- Sc4TeSe3Cl4 (space group #42): rev-vdW-DF2 formation energy referenced to the Pmmn phases of ScSeCl and ScTeCl 10.57 meV per atom